According to rVV10, Mg3ZnCd2Cl6 in C2/m (remark: doubtful: it includes the strain energy of another functional's geometry) has a mixing enthalpy with respect to R3̄m MgCdCl₂ and R3̄m MgZnCl₂ of 0.054 meV/atom.